DFT results

compound  space group  case  method  remark  result
one added water molecule (whole or as two hydroxyls) in amorphous In-Ga-Zn oxide (In:Ga:Zn = 2:1:3)  -  at a site beside a void where it rests at charge 0 as two hydroxyls, with O bonded to Zn at 1.97 Å, Zn at 2.08 Å, In at 2.26 Å, and O bonded to Ga at 1.84 Å, Zn at 2.04 Å, Fermi level at the conduction band minimum, against water vapour  HISS  a learned potential made the glass; not checked against measurements, and a related check on crystals missed; without dispersion; one site in one model  defect formation energy E^f[X^q] for q = 0 -0.90 eV
H interstitial inside the layer of free-standing monolayer 1T-PtSe₂  -  -  hybrid DFT (HSE06)  a charge is only barely stable  stable defect charge q (EF = midgap) 0.00 e; highest thermodynamically stable charge state 1 e; q_min (stable charge states) -1 e
AlN with 16.7% cation-site Sc doping in the layered-hexagonal (h-BN-type) phase, layers held planar  -  on a wurtzite-phase (0001) template at +1% epitaxial strain, single quasirandom Al₄₀Sc₈N₄₈ supercell  DFT (PBEsol)  not checked against measurements  relative energy (wurtzite film = 0) 219.9 meV per formula unit
wurtzite zinc oxide  -  pair made of Zn-site In and an O-site vacancy, charge +1, atom: Zn with 3 O at 1.94 to 1.96 Å, 2.0 Å from the defect  PBEsol ΔSCF on r2SCAN geometries  such values missed their lab check, which had only other elements  Zn 2p binding energy shift with respect to the pristine bulk 0.86 eV
amorphous phase of In-Ga-Zn-O with 3:2:1 cation stoichiometry  -  In atom (bonded to 5 O and 1 H; to 5 O without the defect; 2.00 Å from the defect) at interstitial H (charge -1; as H on metal; nearest metals In at 1.9 Å, In at 2.0 Å, Ga at 2.8 Å, Ga at 3.0 Å and In at 3.5 Å)  DFT (r2SCAN)  not checked against measurements; a learned potential made the glass; the structure isn't a minimum in HSE06; usually not the lowest form at this charge; without the cell's charged background, about 0.2 eV higher per unit of positive charge; with the core hole its sign may differ  initial-state In 1s core-level shift (CLS) from the mean In binding energy in the defect-free film -0.21 eV; initial-state In 1s core-level shift (CLS) from the same atom's binding energy in the pristine structure 0.12 eV
a free-standing (110) film of 8 cation layers cut from polar orthorhombic (Pca21) Hf0.5Zr0.5O2  -  polar axis c, Hf and Zr in alternate planes, with 1 × (O replaced by 2 Cl) on each face per 37 Å² cell  r2SCAN+rVV10  not checked against measurements; the k-mesh can miss a band edge  ionisation energy (mean of both faces) 8.38 eV; electron affinity averaged over both surfaces 4.30 eV; theoretical energy gap (counting any surface states) 4.07 eV
CoSi₂ (cobalt disilicide)  Fm-3m  interstitial Cr atom  DFT (r2SCAN)  -  relaxation volume V_rel calculated with a supercell of 192 lattice sites 7.1 Å^3; d_min(defect–Si) 2.44 Å; Q_Bader(Cr), defect atom 0.66 e; Cr defect site moment along the supercell's total magnetic moment 1.90 μ_B
Rh₂Si  Pnma  exactly stoichiometric  RPBE + transition-state theory with r2SCAN vibrations  the same calculation in r2SCAN missed its lab check on diffusion in compounds; a lower path may exist  diffusion activation energy Q in the c direction at 300 °C for net transport of entire formula units (not tracer diffusion) 3.76 eV; log10 of the mass-transport (not tracer) diffusion coefficient of whole formula units in cm²/s at 100 °C along the c axis -50.6; log10 of the mass-transport (not tracer) diffusion coefficient of whole formula units in cm²/s at 300 °C along the c axis -32.9; log10 of the mass-transport (not tracer) diffusion coefficient of whole formula units in cm²/s at 400 °C along the c axis -28.0